Computed values

| Formula | Space group | System | Method | Remark | Result |
|---|---|---|---|---|---|
| Cs2NH5 | Cm | - | sX-LDA | - | calculated direct band gap 3.292 eV; harmonic average of the effective mass of holes over crystal directions 1.264 m_e |
| Sn2InMg7 | No. 139 | neutral vacancy on the Sn sublattice, 30-atom cell | MS0 | - | DOS within ~0.4 eV of E_F 0.333 states/eV per atom |
| InNi5(100) surface | No. 65 | 3.6 Å film | PBEsol | - | vacuum work function 4.73 eV |
| Nb4O5(001) surface | No. 137 | 7.2 Å film | r²SCAN | - | average nearest-neighbor distance ⟨d_NN⟩ 2.045 Å; slab thickness between the outermost nuclei 6.204 Å; shortest interatomic contact 1.997 Å |
| SnTaS4 | No. 11 | nanosheet, 1 layer | r²SCAN+rVV10 | - | calculated E_g 0.00 eV |
| ZnCd2S3 | No. 31 | - | PBEsol | - | enthalpy of formation -0.69 eV per atom |
| Cd3SSeTe | No. 186 | - | Stillinger-Weber (force field) | - | average volume per atom 28.6 Å³ per atom |
| SiC2N4 | Pn-3m | Be substituting for C, 1 in 16 | PBEsol | - | total magnetization of the cell 2 μB; maximum atom-resolved spin moment 0.477 μB |
| Sn3AuTe4 | No. 160 | neutral vacancy on the Te sublattice (site 3 of 4), 32-atom cell | PBEsol | - | DOS within ~0.4 eV of E_F 0.333 states/eV per atom |
| Sn4Si3Ge5 | No. 156 | neutral vacancy on the Ge sublattice (next to 3 Si and 1 Sn), 36-atom cell, from the pure elements | MS1 | doubtful: it includes the strain energy of another functional's geometry | energy of formation 1.94 eV |
| Sn2Mg2Ca2Ba | No. 166 | substitutional Ag impurity at the Mg site, 1 in 8 | r²SCAN | - | substitution energy E_sub -0.32 eV |
| Al2NiSr | No. 63 | - | HISS | - | DOS within ~0.2 eV of E_F 0.347 states/eV per atom |
| RhLa2As2 | No. 194 | - | HSE12 | - | calculated E_g 0.00 eV |
| HfAsO4F | No. 12 | neutral vacancy on the F sublattice, 28-atom cell, from the pure elements | PBEsol | - | energy of formation 4.72 eV |
| Zr4Hf3N7 | No. 12 | neutral H interstitial defect, 42-atom cell | PBEsol | - | DOS within ~0.4 eV of E_F 0.307 states/eV per atom |
| Rh2IrTi3 | No. 123 | substitutional Mg impurity at the Ti site (next to 4 Ir, 4 Rh and 4 Ti), 1 in 12 | PBEsol | - | DOS within ~0.4 eV of E_F 0.937 states/eV per atom |
| CdPb3S2Se2 | No. 166 | - | PBEsol | - | elastic Debye temperature θ_D 199.4 K |
| Sc3AlN4 | P-43m | - | HSE06 | - | Hill-averaged shear modulus G_H 56.12 GPa; Hill-averaged Young's modulus 151.0 GPa; ΔH_mix relative to AlN (F-43m) and ScN (F-43m) 78.60 meV per atom; Poisson's ratio (Voigt–Reuss–Hill average) 0.345; polycrystalline P-wave velocity 8.365 km/s; transverse elastic wave velocity in the polycrystal 4.067 km/s |
| IrBiSb | P-1 | neutral Ir-on-Sb antisite, 36-atom cell, from the pure elements | r²SCAN | - | energy of formation 3.42 eV |
| Ga4ZnPt3Y2 | No. 21 | substitutional Au impurity at the Pt site (4-fold site), 1 in 9 | optB88-vdW | - | DOS within ~0.4 eV of E_F 0.503 states/eV per atom |
| CdPbBr2I2 | No. 12 | - | rVV10 | - | lowest Γ-point phonon frequency excluding acoustic modes (imaginary reported as negative) 29.64 cm⁻¹ |
| WMo3Se4S4 | No. 8 | - | PBEsol+DMFT | - | largest long-lived d-shell local moment in the paramagnetic state 0.077 μB; largest instantaneous d-shell magnetic moment 1.740 μB |
| GaAlPt3Ag | No. 26 | - | HISS+SOC | doubtful: it includes the strain energy of another functional's geometry | ΔH_mix relative to Ag4AlGa (Pmc21) and Pt4AlGa (Pmc21) -66.62 meV per atom |
| Ni2PO5 | Fddd | - | PBEsol | - | DOS within ~0.4 eV of E_F 0.272 states/eV per atom; maximum atom-resolved spin moment 1.220 μB |
| AlGa2YN4 | No. 25 | - | PBEsol | - | bulk modulus B_0 157 GPa |
| AlIn2As3(110) surface | No. 20 | 5.6 Å film | HSE06 | doubtful: the cells may differ in a second way, such as a distortion that only some of them made, so their differences needn't come from the stated change | calculated direct band gap 1.201 eV |
| AuPd7 | No. 225 | substitutional Co impurity at the Pd site (next to 2 Au and 10 Pd), 14.3% Co | r²SCAN | - | average distance from the dopant site to its 12 nearest neighbors 2.765 Å |
| Hf2YN3 | No. 71 | neutral antisite Hf on the Y sublattice, 30-atom cell, from the pure elements | r²SCAN+rVV10+SOC | doubtful: it includes the strain energy of another functional's geometry | energy of formation 0.39 eV |
| ZrTi2N3 | P-3m1 | neutral Zr vacancy, 48-atom cell | SOGGA11 | - | DOS within ~0.4 eV of E_F 0.371 states/eV per atom |
| Ga5PtSc3(10-10) surface | No. 189 | 17.2 Å film | r²SCAN+SOC | doubtful: it includes the strain energy of another functional's geometry | γ_surf 1.58 J/m² |
| OsRb2F6 | No. 225 | - | LDA | - | calculated E_g 0.00 eV |
| Fe4Ni3 | R3m | - | EAM (force field) | - | average volume per atom 11.0 Å³ per atom |